Calculated properties

* CoH(PF₃)₄(ads) → CoH(PF₃)₃(ads) + PF₃(ads) on CoSi₂(111) with Si termination: r²SCAN+rVV10//rev-vdW-DF2 (remark: the same calculation in rev-vdW-DF2 missed its lab check) barrier height from the adsorbed reactant to the transition state 1.90 eV, transition-state energy relative to the gas-phase reactant 1.29 eV
* gas-phase reaction PbI2 → PbI + I: a collision-limit estimate on ωB97M-V//PBE0-D3(BJ) (remark: not checked against measurements; spin-orbit coupling is treated only roughly) maximum possible log10 k∞ at 200 °C, k∞ in s⁻¹ -6.6, maximum possible log10 k∞ at 300 °C, k∞ in s⁻¹ -2.7, maximum possible log10 k∞ at 400 °C, k∞ in s⁻¹ 0.0
* the aqueous cleavage of the Si-N bond of Si(NH2)2-NH in the ring Si(NH2)2NH(SiH2NH)2 (a cluster model of silicon nitride) by HF2⁻, 3 further explicit waters, etchant at 1 mol/L, associative path: PBE0-D3(BJ)/SMD//B3LYP-D4 (remark: this method missed its lab check) relative free energy of the product complex (PC) at 25 °C, with the sum of the isolated reactants set to zero -50.2 kJ/mol
* 1,2,4-triazole adsorbed on amorphous HfO2 with 6.7 OH per nm², non-dissociative adsorption, θ = 0.84 nm⁻²: rev-vdW-DF2//r²SCAN+rVV10 (remark: not checked against measurements; one small patch, and a learned potential made the glass) energy of adsorption, negative when adsorption is favorable -1.31 eV
* gaseous SnMe3⁺, singlet, cation of: trimethyltin: ωB97X-D3(BJ) Hirshfeld charge on Sn 0.86 e, Hirshfeld charge per methyl ligand 0.05 e
* clean Si(001)-2×1 with rebonded SB steps, reaction H2O(g) → OH* + H* (dissociative adsorption) at two neighbouring rebonded atoms at a step's foot (bare Si and bare Si), 4.73 nm² cell: HSE06-D3(BJ)//r²SCAN+rVV10 (remark: not checked against measurements; the steps were kept buckled, though a level form with spins is lower in some methods) adsorption energy before reaction (negative if bound) -0.93 eV
* ZrAu4 in Pnma, r2SCAN structure, axes b < a < c: LAK + Boltzmann transport with a constant mean free path (remark: not checked against measurements) [ρ(B) − ρ(0)]/ρ(0) (orbital, B ⊥ J, mean of three axes, Bλ = 100 T nm) 2.0 %, [ρ(B) − ρ(0)]/ρ(0) (orbital, B ⊥ J, mean of three axes, Bλ = 1000 T nm) 48 %, relative resistivity change from orbital motion in a longitudinal magnetic field, averaged over three axes at Bℓ = 100 T nm 0.96 %, relative resistivity change from orbital motion in a longitudinal magnetic field, averaged over three axes at Bℓ = 1000 T nm 19 %
* amorphous InGaZnO₄ with 6.9 OH/nm², reaction O-H* + O-Si(SiCl3)Cl2* → (O)2Si(SiCl3)Cl* + HCl (later ligand exchange; following O-H* + Si2Cl6 → O-Si(SiCl3)Cl2* + HCl; the grafted Si is bonded to one O of the surface; SiCl3 = trichlorosilyl), 1.16 nm² supercell: HSE06-D3(BJ)//r²SCAN+rVV10 (remark: r2SCAN+rVV10 missed its lab check on barriers; may be largely strain; one patch of a glass that a learned potential made) activation energy 0.36 eV, reverse activation energy from the adsorbed products 0.58 eV, overall barrier height, largest energy difference between any state and a later, higher one, counting desorption 0.50 eV
* the aqueous cleavage of the Hf-O bond of Hf(OH)3-OTi(OH)3 (a cluster model of doped or mixed HfO2) by acid hydrolysis with H3O⁺, 3 further explicit waters, etchant at 1 mol/L, hydrolysis: r²SCAN-D4/SMD//B3LYP-D4 (remark: this method missed its lab check; includes the metal's uptake of water; the metal may hold too few waters; forms with a further bridge, which can be much lower, were left out) free energy of the pre-reaction complex with respect to the isolated reactants at 25 °C -68.9 kJ/mol, relative Gibbs free energy of the Hf–O cleavage TS at 25 °C (separated reactants = 0) 0.7 kJ/mol, relative free energy of the product complex (PC) at 25 °C, with the sum of the isolated reactants set to zero -45.0 kJ/mol
* gaseous Pd(hfac), name: (hexafluoroacetylacetonato)palladium: binary-encounter-Bethe (BEB) theory on Hartree-Fock orbitals with an ωB97M-V threshold (remark: not checked against measurements; its ionization threshold is unsure; Hartree-Fock's electronic state may differ from DFT's) electron-impact total ionization cross section (TICS) at 10 eV 0.0397 Å², electron-impact total ionization cross section (TICS) at 12 eV 0.308 Å², electron-impact total ionization cross section (TICS) at 15 eV 1.20 Å², electron-impact total ionization cross section (TICS) at 20 eV 3.59 Å², electron-impact total ionization cross section (TICS) at 30 eV 9.42 Å², electron-impact total ionization cross section (TICS) at 50 eV 16.1 Å²
* gaseous V(OMe), name: methoxovanadium: ωB97M-V//ωB97X-D3(BJ) V 4s contribution to the orbital occupied by the extra electron at the optimized anion geometry 77 %, added-electron orbital character not attributable to occupied free-atom shells (geometry-optimized anion) 18 %, √⟨r²⟩ of the excess-electron orbital at the anion's equilibrium structure 2.7 angstrom
* LaAg₂ in Imma, r²SCAN geometry, a < b < c setting: HSE06 + Boltzmann transport with a constant mean free path (remark: the same calculation in r2SCAN missed its lab check; a component's sign depends on the scattering that is assumed) 295 K ordinary Hall coeff. (low field, B along a, − for electrons, + for holes) -3.12 ×10⁻¹⁰ m³/C, ordinary Hall effect (OHE) coefficient in a weak b-axis magnetic field at 295 K (negative for electrons) 1.11 ×10⁻¹⁰ m³/C, ordinary weak-field Hall coefficient at 295 K with the field along the c axis (negative for electron-like carriers) 0.379 ×10⁻¹⁰ m³/C, low-field ordinary Hall constant at 295 K, averaged over field directions (positive if hole-like) -0.546 ×10⁻¹⁰ m³/C
* amorphous SiO₂ with 4.1 OH/nm², reaction O-H* + Ti(NMe2)4 → O-Ti(NMe2)3* + HNMe2 (Ti(NMe2)4 = tetrakis(dimethylamido)titanium), surface cell area 1.45 nm²: r²SCAN+rVV10 (remark: not checked against measurements; one patch of a glass that a learned potential made; the slab has a lower form) reaction energy from the separated reactants to the adsorbed products -1.50 eV, reaction energy to the fully separated products, referenced to the separated reactants -1.36 eV, energy of desorption of the volatile product 0.14 eV
* electron-impact dissociative attachment of SnHBr₂ gas forming SnBr₂ and H⁻: B2GP-PLYP-D3(BJ)//ωB97X-D3(BJ) (remark: not checked against measurements) E_th (thermochemical, 0 K) 0.44 eV
* gaseous B(SMe)3, name: tris(methanethiolato)borane: binary-encounter-Bethe (BEB) theory on Hartree-Fock orbitals with an ωB97M-V threshold (remark: not checked against measurements) electron-impact total ionization cross section (TICS) at 10 eV 0.570 Å², electron-impact total ionization cross section (TICS) at 12 eV 1.72 Å², electron-impact total ionization cross section (TICS) at 15 eV 4.26 Å², electron-impact total ionization cross section (TICS) at 20 eV 9.13 Å², electron-impact total ionization cross section (TICS) at 30 eV 15.8 Å², electron-impact total ionization cross section (TICS) at 50 eV 20.8 Å²
* gas-phase reaction GeMe3(CF3) → GeMe2(CF3) + Me: ωB97M-V//PBE0-D3(BJ) enthalpy of bond dissociation at 298 K 341.8 kJ/mol, Gibbs free energy of reaction at 298 K and 1 bar 291 kJ/mol, Gibbs free energy of reaction at 500 K and 1 bar 255 kJ/mol, Gibbs free energy of reaction at 700 K and 1 bar 221 kJ/mol